First-principles data

1. Fe4Pt2Pd2Ni [C2/m]: PBEsol frequency of the lowest Γ-point optical mode (negative values denote imaginary frequencies) 93.27 cm⁻¹
2. Ga3NPSb [Cm]: PBEsol frequency of the lowest Γ-point optical mode (negative values denote imaginary frequencies) 56.05 cm⁻¹
3. Ti4NiGe3 [I4/mcm]: PBEsol frequency of the lowest Γ-point optical mode (negative values denote imaginary frequencies) 88.26 cm⁻¹
4. CuAsF5 [C2/c]: rVV10 (remark: not the ground state) frequency of the lowest Γ-point optical mode (negative values denote imaginary frequencies) 54.70 cm⁻¹
5. CoPd2Ni5 [Immm]: EAM (force field) frequency of the lowest Γ-point optical mode (negative values denote imaginary frequencies) 69.83 cm⁻¹
6. Fe5Sn [C2/m]: PET-OMat-S (machine-learned potential) frequency of the lowest Γ-point optical mode (negative values denote imaginary frequencies) 124.0 cm⁻¹
7. LaIrAl2 [R3m]: PBEsol frequency of the lowest Γ-point optical mode (negative values denote imaginary frequencies) 95.20 cm⁻¹
8. LaYNi4Sn2 [P-6m2]: PET-OMat-S (machine-learned potential) frequency of the lowest Γ-point optical mode (negative values denote imaginary frequencies) 76.99 cm⁻¹